Computed values

Q: What does Tersoff (force field) give for wurtzite ZnO (P63mc) (-0.75% uniaxial strain along [11-20])?
A: The softest optical mode frequency at q = 0 (negative if unstable) is 104.0 cm^-1.